{"formula": "monoclinic Au5 Co2 Ni6 Pd1", "sg": "C2", "xc": "r2SCAN meta-GGA", "net magnetic moment [μB/atom]": 0.57}
{"formula": "(001)-oriented monoclinic C2 O6 Rb1 Sm1 surface", "sg": "C2/c", "case": "film thickness 6.7 Å", "xc": "DFT (PBEsol)", "net magnetic moment [μB/atom]": 0.50}